Calculated properties

GGA-PBEsol predicts that a neutral Se monovacancy (V_Se) in orthorhombic hafnium silicon selenide (HfSiSe) in Pmmn (-1% biaxial (100) strain, 24-atom supercell, elemental reference states) has an E_f of 3.29 eV.